the reaction Rh(cod)(Cp)* + O* → Rh(cyclo[CH2CH2CHCHCH2CHCHCH])(Cp)* + OH* on Rh(111) precovered with 7.6 O per nm², 1.57 nm² cell, cod: 1,5-cyclooctadiene; r²SCAN+rVV10//rev-vdW-DF2 (remark: the same calculation in rev-vdW-DF2 missed its lab check on clean surfaces' barriers; the layer rearranges into a higher form than its reference, and a lower one may exist; the layer has a lower arrangement that the search missed; the search may have missed a lower arrangement of the layer; the slab's lower magnetic state isn't used); activation barrier from the separately adsorbed reactants: 1.11 eV
α-cristobalite SiO2(101) with a single-silanol density of 4.9 nm⁻², reaction O-Al(NMe2)2* + NH3 → O-Al(NH2)(NMe2)* + HNMe2 (co-reactant's ligand exchange; following O-H* + Al(NMe2)3 → O-Al(NMe2)2* + HNMe2; the grafted Al is bonded to one O and one OH of the surface), computational cell spanning 1.63 nm^2; rev-vdW-DF2//r²SCAN+rVV10 (remark: not checked against measurements); reaction energy (from the separated reactants to the separated products): 0.82 eV; reaction energy (from the separated reactants to the separated products, at the best site found): 0.01 eV; reaction energy (from the separated reactants to the adsorbed products, before desorption): -0.98 eV; desorption energy of the gaseous product: 1.79 eV
gas-phase ligand exchange between RhCl3 and Al(N(CH3)2)3 to form Rh(N(CH3)2)Cl2 and Al(N(CH3)2)2Cl; PW6B95-D3(BJ)//ωB97X-D3(BJ) (remark: not checked against measurements; a ground state's spin is unsure); reaction enthalpy at 298 K: -126.9 kJ/mol
interstitially incorporated Rh in amorphous GeSe, charge state 0, averaged over the lowest-energy site in each cell; DD-PBE0 on r²SCAN geometries (remark: not checked against measurements; a learned potential made the glass); solution energy (against a free Rh atom): -5.97 eV
a free-standing (101) film of 6 cation layers cut from tetragonal (P42/nmc) HfO2, indexed on a 3.6 × 3.6 × 5.2 Å cell, with 2 H2O taken up on each face, doped with 1 Al for Hf and 1 interstitial H per 45 Å² cell, dopants in the middle layers; PBEsol on r²SCAN+rVV10 geometries (remark: not checked against measurements; the doped film is only metastable; sensitive to the arrangement of H; its sign can depend on which middle layer the dopants took); change on doping in the vacuum-level step (face with the higher vacuum level before doping minus face with the lower vacuum level before doping): 0.18 eV
monoclinic HfO2(-111) bearing 2.3 terminal OH and 2.3 bridging OH per nm² (hydroxylated), reaction O-H* + O-SiH2(NEt2)* → (O)2SiH2* + HNEt2 (later ligand exchange; following O-H* + SiH2(NEt2)2 → O-SiH2(NEt2)* + HNEt2; the grafted Si is bonded to one O of the surface), computational cell spanning 1.31 nm^2; r²SCAN+rVV10; highest occupied level of the slab (before the step, relative to vacuum): -6.51 eV; lowest unoccupied level of the slab (before the step, relative to vacuum): -1.82 eV
cubic RuTi (#221), vacancy-assisted Au migration, replacing ruthenium, with a ruthenium-site vacancy as its partner; optB86b-vdW on r²SCAN geometries (remark: not checked against measurements; an upper bound; activation energies built on it missed their lab check); migration barrier (in all three dimensions): 3.87 eV; top of the highest hop in which the guest moves (above the lowest guest-vacancy pair): 3.71 eV
the gas-phase dissociation Pd(O2CH)2 → Pd(O2CH) + O2CH; CCSD(T)//ωB97X-D3(BJ) (remark: not checked against measurements); bond dissociation energy at 0 K: 3.66 eV
O out-diffusion at the Ni-terminated δ-Ni2Si(100) surface, lattice parameters ordered b < a < c, 1.9 atoms nm⁻² O, O moving from its lowest-energy site at 0–2.15 Å depth up to its lowest-energy site on the surface; BEEF-vdW on rescaled rev-vdW-DF2 geometries (remark: not checked against measurements; a whole plane shifted sideways, so it may depend on the slab's size); overall barrier (without zero-point energy): 0.24 eV
amorphous In-Ga-Zn-O (In:Ga:Zn = 1:4:1), O atom (bonded to 1 In and 2 Ga; 2.42 Å from the defect) at interstitial H (charge -1; as H on metal; nearest metals Ga at 1.7 Å, Ga at 1.8 Å, Ga at 2.7 Å, Ga at 2.9 Å and Zn at 3.2 Å); r²SCAN (remark: such values missed their lab check; a learned potential made the glass; usually not the lowest form at this charge); quadrupole coupling C_Q of ¹⁷O: 3.84 MHz; field-gradient asymmetry η: 0.41
Si0.5Ge0.5(100), with OH on each dimer's Si and H on its Ge, on alternate sides of the row, C atom (in C2H6Al; bonded to 3 H and Al; one of 2 alike) of reacted AlMe3 (split into C2H7AlO (with OH from the slab, with no bond to the surface) and CH3 (on Si)), coverage 0.82 per nm²; r²SCAN ΔSCF on r²SCAN+rVV10 geometries (remark: not checked against measurements; one random arrangement of the alloy; other products may be lower); core-level C 1s binding-energy shift (relative to C bonded to 3 H and Al in gaseous AlMe3): -1.31 eV; initial-state part of the C 1s shift (relative to C bonded to 3 H and Al in gaseous AlMe3): 0.00 eV; final-state (screening) part of the C 1s shift (relative to C bonded to 3 H and Al in gaseous AlMe3): -1.31 eV
fluorinated w-ZnO(10-10), 11.9 F nm⁻², C atom (bonded to H and 2 C) of intact adsorbed hexafluoroacetylacetone (enol), at a coverage of 0.75/nm²; r²SCAN ΔSCF on r²SCAN+rVV10 geometries (remark: its lab check passed, but had no case like this; the surface is metastable, as it has a lower form; at best metastable, as a reacted form is lower; a bond of the surface opens; less sure, as electrons probably drifted into a level that the hole pulls down); core-level C 1s binding energy (from the vacuum level of the adsorbate-free surface, calibrated to one measured line): 291.95 eV
the reaction Co(iPr-amd)2* + H* → Co(iPr-amd)* + HiPr-amd* on Co/Si-terminated CoSi(100) precovered with 10.2 H per nm², 1.56 nm² cell, HiPr-amd: N,N'-diisopropylacetamidine, iPr-amd: N,N'-diisopropylacetamidinate; harmonic transition-state theory on optB88-vdW//rev-vdW-DF2 (remark: the same calculation in rev-vdW-DF2 missed its lab check on clean surfaces' barriers; close to its periodic image, so may depend on the cell's size; the barrier may be far too high, as the path may not begin at the reactant's lowest pose; may be too fast, as any rise to the separated fragments isn't counted); log10 of the forward rate constant in s⁻¹ (200 °C, per site at unit coverages): -2.9; log10 of the forward rate constant in s⁻¹ (300 °C, per site at unit coverages): 0.1; log10 of the forward rate constant in s⁻¹ (400 °C, per site at unit coverages): 2.1
amorphous SiO2 on an amorphous InGaZnO4 substrate (structural model 2), O atom (bonded to 2 Si at 1.61 to 1.62 Å with an angle of 142°; 2.9 Å from the defect's centre; 2.4 Å into the amorphous SiO2 from the interface) at an O vacancy with added Cl (charge +1; 0.4 Å into the amorphous SiO2 from the interface) in a stack; r²SCAN ΔSCF on HSE06 geometries (remark: atoms' shifts narrowly missed their lab check; one small model of the interface; includes a wider rearrangement of the stack); core-level O 1s binding-energy shift (relative to the same atom without the defect): -0.49 eV
reaction AlCl* + H* → Al* + HCl* on Al-terminated D023-ZrAl3(110); r²SCAN+rVV10//rev-vdW-DF2 (remark: this method puts whole depositions too far uphill); reaction energy (each species adsorbed separately): 1.69 eV
zinc-blende GaSb, H–vacancy defect pair (H_i–Va_Sb), charge +2, C3v symmetry, local vibrational mode: the 2nd highest of 2, a bend or wag of H across its bond to Ga, 2-fold degenerate; PBEsol at r²SCAN's lattice; harmonic wavenumber (64-site cell, one k-point): 438 cm-1
bare CoSi2(111), ending in a Si-Co-Si trilayer, recoil ejection of Si from the surface, kick along the outward normal to the Si atom, which has 3 Si-Si and 3 Si-Co bonds to the surface and is outermost, 1.10 nm² cell at 0 K; r²SCAN molecular dynamics (remark: not checked against measurements); threshold recoil energy: 6.80 eV; ratio of the threshold recoil energy to the frozen-atom removal energy: 1.10
bare InP(110), etch step SF4(g) → 2 F (each on 1 In) + SF2 (on 1 P) (SF4 breaking its S-F bond), 1.47 nm² cell; r²SCAN+rVV10 (remark: not checked against measurements); reaction energy (from the separated reactants to the product): -1.61 eV
zinc-blende GaAs, vacancy–Zn defect pair (VAs–ZnGa), charge +1, spin 1/2, about Cs symmetry, nucleus: Ga with 4 As at 2.45 to 2.47 Å, 4.03 Å from the atom with the most spin, mean of 2 alike; r²SCAN on HSE06 geometries (remark: this charge is never the stable one); net spin on the atom (in its Voronoi cell): 0.017 electrons
amorphous In-Ga-Zn-O (In:Ga:Zn = 1:2:1), O atom (of a hydroxyl; neighbours Ga at 1.89 Å (which has 4 O), In at 2.23 Å (6 O); H at 0.975 Å; 0.98 Å from the defect) at interstitial H (charge +1; as a hydroxyl; nearest metals Ga at 2.5 Å, In at 2.7 Å, In at 3.0 Å, Zn at 3.0 Å and Ga at 3.1 Å); HSE06 on r²SCAN geometries (remark: such values missed their lab check; a learned potential made the glass; the sign means little, as η is near 1); quadrupole coupling C_Q of ¹⁷O: 5.99 MHz; field-gradient asymmetry η: 0.98
bare Cu(100) slab, C atom (bonded to H and 2 C, and to Cu of the surface; one of 3 alike) of intact adsorbed Ru(EtCp)2, at a coverage of 0.99/nm²; r²SCAN+rVV10 (remark: partly dissociated, with a bond stretched by over 18%); bond length C-H: 1.08 Å; bond length C-C: 1.43 Å; bond length C-Cu (to the surface): 2.23 Å; height above the adsorbate-free surface's top heavy atom: 2.2 Å
NH2/H-terminated AlN(10-10) (one NH2 on each surface Al, one H on each surface N), gain peak (mostly the scissor of NH2 bonded to Al; the higher in wavenumber of 2 such) in the infrared difference spectrum (after less before, reacting groups only, field normal to the surface, 20 cm-1 line width) of the step N-H* + N-Hf(NH2)3* → (N)2Hf(NH2)2* + NH3 (earlier: HfCl4 binds at N-H and loses Cl as HCl, then NH3 replaces the grafted group's Cl with NH2, releasing HCl (three times)), slab model with a cell area of 0.9 nm²; r²SCAN+rVV10 (remark: not checked against measurements; the product may have lower forms); infrared intensity gained (per cell, as that of one line of the same height): 8.4 km/mol
the aqueous reaction HOCl + SiH4 → HCl + SiH3(OH), undissociated molecules at 1 mol/L in pure water, no explicit solvent; ωB97M-V/SMD//B3LYP-D4 (remark: checked against only a few measurements); Gibbs energy of reaction at 25 °C: -327.8 kJ/mol; electronic energy of reaction: -335.4 kJ/mol
a single Cr adatom at an A step (with a square microfacet) of Au(111); r²SCAN+rVV10 (remark: this method missed its lab check on metal adatoms); adsorption energy at the step's foot, from the free atom (negative if bound): -3.293 eV
diffusion of the pair of substitutional Cl and a vacancy on Ru sites along the Σ5 (210)[001] symmetric tilt grain boundary in CsCl-type RuAl; PBEsol (remark: not checked against measurements); migration barrier (along [1-20]): 4.18 eV
c-boron nitride, Cu-for-B substitution, charge +1, spin 3/2, about Td symmetry, nucleus: B with 4 N at 1.54 to 1.57 Å, 2.61 Å from the atom with the most spin, mean of 12 alike; r²SCAN on HSE06 geometries (remark: in a test radical the isotropic part was over 25% off the all-electron value); isotropic ¹¹B hyperfine coupling a: -4.53 MHz; axial ¹¹B hyperfine coupling b (A∥ = a + 2b): 0.88 MHz
amorphous In-Ga-O with In:Ga = 1:5, Ga atom (bonded to 5 O; 2.83 Å from the defect) at an O vacancy (charge +2; the missing O was bonded to 1 In and 2 Ga; nearest metals Ga at 2.2 Å, Ga at 2.4 Å, Ga at 2.8 Å, Ga at 2.8 Å and In at 2.9 Å); LAK on r²SCAN geometries (remark: such values missed their lab check; a learned potential made the glass); quadrupole coupling C_Q of ⁷¹Ga: 12.0 MHz
ordered Hf0.5Zr0.5O2 (#7), H–Ti defect pair (H_i–Ti_Hf), polar orthorhombic phase, Hf and Zr in alternate (001) planes, charge -3, spin 1, about C1 symmetry, nucleus: Hf with 7 O at 2.06 to 2.23 Å, 3.47 Å from the atom with the most spin; r²SCAN on HSE06 geometries (remark: hardly checked against measurements for such a metal; the isotropic part lacks core polarization); isotropic ¹⁷⁷Hf hyperfine coupling a: 5.50 MHz; axial ¹⁷⁷Hf hyperfine coupling b (A∥ = a + 2b): -0.17 MHz
C (Fd-3m), Au on C's site, net spin 1 μB at charge +2 and 2 μB at charge +1; r²SCAN (remark: the spin is unsure); mass-weighted displacement ΔQ between the charge states (+2/+1): 1.28 amu^½ Å; largest displacement of an atom between the charge states (+2/+1): 0.08 Å
pre-reactive complex for the oxidative addition reaction Ni(CO)3 + PH3 → NiH(PH2)(CO)3 in the gas phase, S = 0; r²SCAN-D4//ωB97X-D3(BJ) (ωB97X-V for some structures) (remark: not checked against measurements); enthalpy at 298 K relative to the separated reactants: -104.0 kJ/mol
adlayer of dmap on Al-terminated NiAl(100), 1.49 nm² cell, dmap: 1-dimethylamino-2-propoxide; rev-vdW-DF2 (remark: not checked against measurements); mean formation energy per adsorbate (0.7 per nm², against CH4(g), H2O(g), NH3(g) and H2(g)): 1.80 eV; mean formation energy per adsorbate (1.3 per nm², against CH4(g), H2O(g), NH3(g) and H2(g)): 1.89 eV; mean formation energy per adsorbate (2.0 per nm², against CH4(g), H2O(g), NH3(g) and H2(g)): 2.01 eV; mean formation energy per adsorbate (2.7 per nm², against CH4(g), H2O(g), NH3(g) and H2(g)): 2.17 eV; mean formation energy per adsorbate (3.3 per nm², against CH4(g), H2O(g), NH3(g) and H2(g)): 2.47 eV; mean formation energy per adsorbate (4.0 per nm², against CH4(g), H2O(g), NH3(g) and H2(g)): 2.63 eV
rock-salt MgO with 1 Ga and 1 Li on Mg sites in a 16-formula-unit supercell, lowest-energy configuration located, stress-free, space-group symmetry I4/mmm, a_pc ≤ b_pc ≤ c_pc, clamped single domain at 0 K; LDA (remark: not checked against measurements; r2SCAN+rVV10 misses the rise in permittivity seen in real (Be,Mg)O films); permittivity between fields of ±1 MV/cm (along b): 10.4; polarization induced by 1 MV/cm (along b): 0.83 μC/cm²; energy density stored at 1 MV/cm (along b): 0.41 J/cm³